First-principles data

Calculations on SrIBr (space group P4/nmm) with PBE0 yield a formation enthalpy of -2.10 eV per atom.
With PBE, we obtain for LiYTe2 (space group P3m1) a formation enthalpy of -1.31 eV per atom.
With r2SCAN, we obtain for CrAl2FeO6 (space group R3, #146) a formation enthalpy of -2.65 eV per atom.
With PBE, we obtain for Ba2SbH (space group I-42d) a formation enthalpy of -0.69 eV per atom.
Calculations on MgKSb (space group P4/nmm, #129) with PBE yield a formation enthalpy of -0.60 eV per atom.
Calculations on RuNiTa2 (space group Fm-3m, #225) with r2SCAN yield a formation enthalpy of -0.17 eV per atom.
Calculations on RhNiLa2O6 (space group P21/m, #11) with r2SCAN+U yield a formation enthalpy of -2.50 eV per atom.
Calculations on C5N3Cl3 (space group Cmcm, #63) with r2SCAN+D4 yield a formation enthalpy of 0.10 eV per atom.
With r2SCAN, we obtain for ordered Zr0.25Ti0.75Ni3 (space group R-3m, #166) a formation enthalpy of -0.45 eV per atom.
With r2SCAN, we obtain for behoite (beryllium hydroxide) a formation enthalpy of -1.83 eV per atom. In the lab, it shows a formation enthalpy of -902.5 kJ/mol, or -1.871 eV/atom (298 K).
With PBE, we obtain for Fe4Cs4O7Cl2 (space group P-3, #147) a formation enthalpy of -1.54 eV per atom.
With r2SCAN+rVV10, we obtain for Ge2Si7Cl (space group R-3m, #166) a formation enthalpy of -0.16 eV per atom.